DFT results

formula, case, functional, remark, energy relative to the polar Pca21 phase [meV per formula unit]
"Sc/Nb-codoped ZrO₂ in the antipolar Pbca phase, 12.5 cation% Sc and 12.5 cation% Nb", "fully relaxed Zr₂₄Sc₄Nb₄O₆₄ supercell, one special quasi-random structure", HSE06 on r2SCAN+rVV10 geometries, not checked against measurements, -5.0
m-HfO₂ (space group P21/c) with substitutional Al at 6.25% and Ce at 3.12% of cation sites plus charge-compensating vacancies at 1.56% of O sites, "fully relaxed Hf₂₉Al₂CeO₆₃ supercell, one special quasi-random structure", GGA-PBEsol, not checked against measurements, -48.4
"non-polar orthorhombic (Pbcn) HfO2 with Gd on 3.12% of the cation sites, Sc on 3.12% of the cation sites and compensating vacancies on 1.56% of the O sites", "stress-free, one quasi-random Hf30GdScO63 cell", r²SCAN, not checked against measurements, 42.3
"Hf₀.₅Zr₀.₅O₂:Ta,N (Pbcn, Ta cation fraction 6.25%, N anion fraction 3.12%)", "fully relaxed Hf₁₅Zr₁₅Ta₂O₆₂N₂ supercell, one special quasi-random structure", r²SCAN, not checked against measurements, 33.8
"antipolar orthorhombic (Pbca) ZrO2 with Y on 12.5% of the cation sites and compensating vacancies on 3.12% of the O sites, with the dopants filling adjacent cation planes in turn, normal to the polar phase's c axis", fully relaxed Zr₂₈Y₄O₆₂ supercell, r2SCAN+rVV10, not checked against measurements; the polar phase is strongly distorted, -2.8
antipolar orthorhombic (Pbca) HfO2 with Sm on 12.5% of the cation sites and compensating vacancies on 3.12% of the O sites, "stress-free, one quasi-random Hf28Sm4O62 cell", GGA-PBEsol, not checked against measurements, -0.9
tetragonal (P42/nmc) HfO2 with Si on 6.25% of the cation sites and uncompensated vacancies on 3.12% of the O sites, "stress-free, one quasi-random Hf30Si2O62 cell", HSE06 on r2SCAN+rVV10 geometries, the same calculation in r2SCAN+rVV10 missed its lab check, -0.9
"Zr-doped monoclinic HfO₂ (P21/c, 25% of cation sites) with the dopants successively filling adjacent cation planes perpendicular to the a axis of the polar phase", fully relaxed Hf₂₄Zr₈O₆₄ supercell, r2SCAN+rVV10, not checked against measurements, -41.5